DFT results

r²SCAN predicts that Ti substituting for Hf in Hf2Zr7 (space group P-62m) (1 in 6) has a lattice constant a of 8.710 Å, a lattice constant c of 3.140 Å, a mean distance from the doped site to its 11 nearest neighbours of 3.117 Å and a change in volume per atom of -0.813 %.

r²SCAN predicts that a Pd_Rh center in RhPtCu6 (space group P4/mmm) (on 1 of 4 sublattice sites) has a substitution energy of -0.6 eV.

PBE0-1/3 predicts that a P_S center (site 2 of 6) in ScAs3S6 (space group P21/m) (on 1 of 24 sublattice sites) has a theoretical widest gap near the Fermi level of 1.948 eV, a theoretical gap between filled and empty levels of 1.948 eV, a net spin moment of the cell of 1 μB and a largest spin moment on one atom of 0.343 μB.

r²SCAN predicts that BaAuO2 (space group C2/m) has a lattice constant a of 7.320 Å, a lattice constant b of 4.228 Å, a lattice constant c of 6.491 Å, a density of 6.535 g/cm³, a mean distance to the nearest neighbour of 2.102 Å and a mean distance from Ba to its 6 nearest neighbours of 2.676 Å.

PBEsol predicts that a Vac_N⁰ center (next to 6 Nb) in Nb3MoN4 (space group P-6m2) (32-atom supercell, referenced to the pure elements) has a formation energy of 3.1 eV.

PET-OMat-S (machine-learned potential) gives MnRu5Al4 (space group P4/mmm) an elastic constant C44 of 128.4 GPa, a Poisson's ratio (Hill average) of 0.271, a longitudinal speed of sound in a polycrystal of 6.321 km/s, a transverse speed of sound in a polycrystal of 3.542 km/s and an elastic Debye temperature of 493.4 K.

r²SCAN gives CdZn4Se4Te (010) (space group Imm2) (8.2 Å thick film) an electron affinity of 3.7 eV.

r²SCAN predicts that a Ga_Zn⁰ center in Sc3ZnGa2 (space group P4/mmm) (24 atoms/cell) has a density of states within about 0.4 eV of the Fermi level of 0.501 states/eV per atom.

r²SCAN predicts that Ag2AlGaTe4 (space group Pc) has a formation energy of -0.3 eV per atom.

HSE03 predicts that CuCd2GaS4 (010) (space group Cm) (9.7 Å thick film) has a theoretical smallest direct gap of 1.753 eV.

HSE06 predicts that Y8IrZn2 (100) (space group C2/m) (8.4 Å thick film) has a work function of 3.2 eV.

HSE06 predicts that HgSnSe (11-20) (space group P3m1) (10.3 Å thick film) has a theoretical band gap of 1.4 eV.

PBEsol+SOC gives Co2Pt5Ni3 (space group C2/m) a theoretical band gap of 0.0 eV.

PBEsol predicts that La4PdZn (101) (space group P4/mcc) (9.3 Å thick film) has a surface energy of 0.9 J/m².

r²SCAN predicts that Sc6Ru5Ge (001) (space group Immm) (13.5 Å thick film) has a work function of 4.1 eV.

PBEsol gives Mn6Co6WGe5 (space group P-62m) (middle impurity pair) a density of states within about 0.4 eV of the Fermi level of 0.913 states/eV per atom, a spin polarisation near the Fermi level of -15.16 % and a largest spin moment on one atom of 2.564 μB.